{"formula": "MgCdSSe", "sg": "R3m", "xc": "DD-RSH-CAM", "calculated Eg (direct) [eV]": 2.822}
{"formula": "intermetallic Ta3Mo2Co", "sg": "P4/mmm, no. 123", "xc": "DFT-HSE06", "calculated Eg [eV]": 0.00}
{"formula": "NiCN2", "sg": "R-3m, no. 166", "xc": "DFT-r2SCAN", "net magnetic moment μ [μ_B/atom]": 0.00}
{"formula": "hafnium iridium silicide HfIrSi2", "sg": "Pmn21, no. 31", "xc": "r2SCAN+rVV10", "formation enthalpy [eV per atom]": -0.68}
{"formula": "ScBr2I", "sg": "C2/m, no. 12", "xc": "r2SCAN+rVV10", "remark": "without LO-TO splitting", "top zone-centre optical mode [cm^-1]": 286}
{"formula": "RbICl2", "sg": "P63/mmc, no. 194", "xc": "GAM", "CBM effective mass [m_0]": 0.88}
{"formula": "alpha-PbO2-type GeO2", "case": "+1.8% shear strain between [001] and [010]", "xc": "LAK", "E(ε) − E(0) [meV atom⁻¹]": 1.419, "τ [GPa]": 2.570}
{"formula": "Sn2SeS3", "sg": "R-3m", "case": "+2.4% biaxial strain in the (0001) plane, other dimensions held", "xc": "DFT-r2SCAN", "wavenumber of the lowest-lying optical phonon at the Brillouin zone centre (negative if imaginary) [cm^-1]": 59.91}
{"formula": "intermetallic Ca2Rh3Cd", "sg": "R-3m, no. 166", "xc": "r2SCAN+D3(BJ)", "formation enthalpy [eV per atom]": -0.41}
{"formula": "SbGa3NAs3", "sg": "Pm, no. 6", "xc": "DFT-HSE06", "bulk modulus B [GPa]": 56}
{"formula": "Ca6SeTeS4", "sg": "C2", "xc": "DFT-r2SCAN", "remark": "doubtful", "CBM effective mass [m_0]": 0.41}
{"formula": "BaSrBi2B2S8", "sg": "Cm, no. 8", "xc": "DFT-r2SCAN", "mean interatomic distance between barium and its 9 nearest neighbouring atoms [Å]": 3.328, "mean interatomic distance between strontium and its 9 nearest neighbouring atoms [Å]": 3.267}